Calculations on a missing O atom neighboring Al substituting for Ti in rutile titania (No. 136) (charge +2, spin 1/2, about C1 symmetry, nucleus: Ti with 6 O at 1.87 to 2.18 Å, 2.18 Å from the atom with the most spin) with HSE06 yield a principal ⁴⁷Ti hyperfine value (smallest in size) of 2.46 MHz, a principal ⁴⁷Ti hyperfine value (middle in size) of 2.76 MHz, a principal ⁴⁷Ti hyperfine value (largest in size) of 2.96 MHz and a core-polarization part of the isotropic ⁴⁷Ti hyperfine coupling of -0.81 MHz. With HSE06, we obtain for a missing Sr atom neighboring a missing O atom in tetragonal STO (No. 140) (charge +1, spin 1/2, on the O site with 4 Sr and 2 Ti at a mean 2.49 Å, about C1 symmetry, nucleus: Ti with 5 O at 1.76 to 1.93 Å, 1.93 Å from the atom with the most spin) (remark: this charge is never the stable one; some of the distortion may be the host's own) a principal ⁴⁷Ti hyperfine value (smallest in size) of 5.55 MHz, a principal ⁴⁷Ti hyperfine value (middle in size) of 5.83 MHz, a principal ⁴⁷Ti hyperfine value (largest in size) of 5.97 MHz and a core-polarization part of the isotropic ⁴⁷Ti hyperfine coupling of -2.08 MHz.